Simulation summary

Calculations on NbWV2S8 in Pmm2 with HSE06+D3(BJ) yield a DOS within ~0.4 eV of EF of 0.114 states/eV per atom, a spin polarization near EF of -25.22 % and a max. atomic spin moment ms of 1.439 μ_B.
Calculations on BaSrCdAs2 (110) in Cmc21 (8.7 Å thick layer) with r²SCAN+D4 yield an electron affinity of 1.89 eV.
Calculations on Zn8Se4TeS3 in R3m with r2SCAN yield a calculated energy gap of 1.58 eV.
Calculations on a (010)-oriented film of PtCoGe (slab thickness of about 9 Å, indexed in the ordered cell, Co atoms nearest the surface replaced with Ni) with HSE06 yield a DOS within ~0.2 eV of EF of 0.321 states/eV per atom, a spin polarization near EF of -0.38 % and a max. atomic spin moment ms of 1.743 μ_B.